DFT results

| Formula | System | Theory | Remark | Result |
|---|---|---|---|---|
| an extra H atom in amorphous Ru80P20 | in one cell, at the most stable site, with nearby atoms Ru 1.74, Ru 1.83, Ru 2.11 Å away, without zero-point energy | RPBE on rescaled r²SCAN geometries | the same calculation in r2SCAN missed its lab check on diffusion barriers; a learned potential made the glass | energy of solution per solute atom at the most favorable site with respect to gas-phase H₂ 0.06 eV |
| single H atom inserted into amorphous TaC | before zero-point correction, for one supercell, atom in its lowest-energy position 1.97 Å, 2.02 Å and 2.03 Å from three nearby Ta atoms | RPBE on rescaled r²SCAN geometries | not checked against measurements; a learned potential made the glass | energy of solution per solute atom at the most favorable site with respect to gas-phase H₂ -0.18 eV |
| single Ar atom inserted into amorphous Ti₃₇Al₂₇C₃₆ | in one cell, at the most stable site, with nearby atoms Al 2.72, Ti 2.78, Ti 2.90, C 2.94, Al 3.07, C 3.08, C 3.08, Ti 3.22, Ti 3.55 Å away, without zero-point energy | RPBE on rescaled r²SCAN geometries | not checked against measurements; a site's energy may be too low, if the glass itself settled; a most stable site has a host atom moved to another place, and a lower one may have been missed; a learned potential made the glass | ΔE_sol,min per atom (Ar gas reference) 4.22 eV |
| single Ar atom inserted into amorphous MoN | in one cell, at the most stable site, with nearby atoms N 2.65, N 2.68, N 2.74, Mo 2.77, Mo 2.84, Mo 2.85, N 2.94, Mo 2.97, N 3.00, Mo 3.23, Mo 3.25, Mo 3.32, Mo 3.33, Mo 3.43, Mo 3.46 Å away, without zero-point energy | r²SCAN | not checked against measurements; the glass itself settled at a site, which makes this unsure; a site's energy may be too low, if the glass itself settled; a most stable site has a host atom moved to another place, and a lower one may have been missed; a learned potential made the glass | ΔE_sol,min per atom (Ar gas reference) 3.49 eV |
| single Cl atom inserted into amorphous W₂C | averaged over structural models, ZPE neglected | r²SCAN | not checked against measurements; a most stable site has a host atom moved to another place, and a lower one may have been missed; a site's energy may be too low, if the glass itself settled; a learned potential made the glass | energy of solution per solute atom at the most favorable site with respect to gas-phase Cl₂ 1.54 eV |
| single Cl atom inserted into amorphous TiSi | one supercell, lowest-energy site, Ti at 2.40, 2.43, 2.44, 2.51 and 2.70 Å, without ZPE | RPBE on rescaled r²SCAN geometries | not checked against measurements; a site's energy may be too low, if the glass itself settled; a most stable site has a host atom moved to another place, and a lower one may have been missed; a learned potential made the glass | energy of solution per solute atom at the most favorable site with respect to gas-phase Cl₂ 0.15 eV |
| single O atom inserted into amorphous Cu₅₀Zr₅₀ | averaged over structural models, ZPE neglected | r²SCAN | not checked against measurements; a site's energy may be too low, if the glass itself settled; a most stable site has a host atom moved to another place, and a lower one may have been missed; a learned potential made the glass | E_sol (most stable site, per atom, vs. triplet O₂ gas) -5.85 eV |
| an extra F atom in amorphous TaC | in one cell, at the most stable site, with nearby atoms Ta 2.20, Ta 2.20, Ta 2.21 Å away, without zero-point energy | RPBE on rescaled r²SCAN geometries | not checked against measurements; a site's energy may be too low, if the glass itself settled; a most stable site has a host atom moved to another place, and a lower one may have been missed; a learned potential made the glass | energy of solution per solute atom at the most favorable site with respect to gas-phase F₂ -3.21 eV |
| single Cl atom inserted into amorphous Ta₄N₅ | before zero-point correction, for one supercell, atom in its lowest-energy position 2.41 Å, 2.74 Å, 2.81 Å and 2.99 Å from four nearby Ta atoms | RPBE on rescaled r²SCAN geometries | not checked against measurements; a most stable site has a host atom moved to another place, and a lower one may have been missed; a learned potential made the glass | energy of solution per solute atom at the most favorable site with respect to gas-phase Cl₂ -0.86 eV |
| single F atom inserted into amorphous W₄N | before zero-point correction, for one supercell, atom in its lowest-energy position 2.11 Å, 2.12 Å and 2.27 Å from three nearby W atoms | PBEsol on rescaled r²SCAN geometries | not checked against measurements; a most stable site has a host atom moved to another place, and a lower one may have been missed; a learned potential made the glass | energy of solution per solute atom at the most favorable site with respect to gas-phase F₂ -1.81 eV |
| single He atom inserted into amorphous Ta₂N | in one cell, at the most stable site, with nearby atoms N 2.24, Ta 2.25, N 2.42, N 2.45, N 2.50, Ta 2.81 Å away, without zero-point energy | PBEsol on rescaled r²SCAN geometries | not checked against measurements; a cell of the glass isn't fully settled; a learned potential made the glass | ΔE_sol,min per atom (He gas reference) 1.23 eV |
| single Cl atom inserted into amorphous Ru₈₀P₂₀ | single cell, lowest-energy configuration, local environment Ru (2.34, 2.37, 2.40, 2.54, 2.62, 2.98 Å), no ZPE | r²SCAN | not checked against measurements; a site's energy may be too low, if the glass itself settled; a most stable site has a host atom moved to another place, and a lower one may have been missed; a learned potential made the glass | energy of solution per solute atom at the most favorable site with respect to gas-phase Cl₂ 1.49 eV |
| single C atom inserted into amorphous Ti₄₂C₁₇N₄₁ | in one cell, at the most stable site, with nearby atoms C 1.32, Ti 2.12, Ti 2.13, Ti 2.14, Ti 2.29 Å away, without zero-point energy | RPBE on rescaled r²SCAN geometries | not checked against measurements; a most stable site has a host atom moved to another place, and a lower one may have been missed; a learned potential made the glass | solution energy per atom at the lowest-energy site, referenced to diamond 0.52 eV |
| single B atom inserted into amorphous Ti₃₅Si₂₂N₄₃ | in one cell, at the most stable site, with nearby atoms Si 1.96, Si 1.99, Si 2.01, Si 2.28, Ti 2.45, Ti 2.73, Ti 2.78 Å away, without zero-point energy | PBEsol on rescaled r²SCAN geometries | not checked against measurements; a learned potential made the glass | heat of solution per atom at the most favorable site, relative to α-rhombohedral B -0.19 eV |
| single B atom inserted into amorphous TiSi | in one cell, at the most stable site, with nearby atoms Si 2.00, Si 2.04, Si 2.04, Ti 2.34, Ti 2.47, Ti 2.49, Ti 2.54, Ti 2.60, Ti 2.74 Å away, without zero-point energy | RPBE on rescaled r²SCAN geometries | not checked against measurements; a learned potential made the glass | heat of solution per atom at the most favorable site, relative to α-rhombohedral B -0.57 eV |
| an extra He atom in amorphous MoN | mean over cells, without zero-point energy | RPBE on rescaled r²SCAN geometries | not checked against measurements; a learned potential made the glass | ΔE_sol,min per atom (He gas reference) 1.15 eV |